monoclinic Ir4Si5 in No. 11 by r²SCAN → incompressibility 218 GPa
orthorhombic Sc6Ni5Ir in No. 65 by r²SCAN → incompressibility 125 GPa
monoclinic Sc4GeAsSe2 in No. 10 by r²SCAN → incompressibility 85 GPa
LaNiCu in P-6m2 by r²SCAN → incompressibility 82 GPa
MgFeF4 in Cmmm by r²SCAN+U → incompressibility 109 GPa
rhombohedral Hf2ZrFe9 in No. 166 by r²SCAN → incompressibility 160 GPa
rhombohedral ZnFeTi(PO4)3 in No. 161 by r²SCAN+U → incompressibility 146 GPa
Sc3Ni6Ge2 in Im-3m by r²SCAN → incompressibility 138 GPa
cubic LaYIr4 in No. 216 by r²SCAN → incompressibility 198 GPa
tetragonal LiCa2C3H in No. 127 by r²SCAN → incompressibility 80 GPa
monoclinic CsFeF3 in No. 15 by r²SCAN+U → incompressibility 57 GPa
orthorhombic La4N2Te3 in No. 62 by r²SCAN+rVV10 → incompressibility 54 GPa
LaZnAl in Imm2 by r²SCAN → incompressibility 57 GPa
Ti2CuGa3 in Cm by r²SCAN → incompressibility 128 GPa
orthorhombic Ti6SiN4 in No. 63 by r²SCAN → incompressibility 222 GPa
CaPdScO4 in C2/c by r²SCAN → incompressibility 123 GPa
Ca3YS4 in Cmmm by r²SCAN → incompressibility 70 GPa
orthorhombic Hg(ClO3)(OH) in No. 57 by r²SCAN+rVV10 → incompressibility 38 GPa
tetragonal Rh2GaSn in No. 123 by r²SCAN → incompressibility 183 GPa
CaCuScTe3 in P21/m by r²SCAN+rVV10 → incompressibility 45 GPa
rhombohedral Y6Se3S2 in No. 166 by r²SCAN+rVV10 → incompressibility 81 GPa
Sc2NiZn in P4/mmm by r²SCAN → incompressibility 96 GPa
tetragonal Ca2NiIr4P3 in No. 115 by r²SCAN → incompressibility 183 GPa
orthorhombic Gd2Mo3O12 in No. 32 by r²SCAN → incompressibility 43 GPa